{"compound": "LiFeSiO4", "space_group": "#7", "method": "DFT-HSE06", "calculated max. energy gap near E_F [eV]": 4.331, "calculated energy gap between occupied and unoccupied states [eV]": 4.331, "maximum atom-resolved spin moment [Bohr magnetons]": 4.011}
{"compound": "Cd4HgZn2S7", "space_group": "Cm", "method": "HISS", "calculated max. energy gap near E_F [eV]": 2.483, "calculated energy gap between occupied and unoccupied states [eV]": 2.483}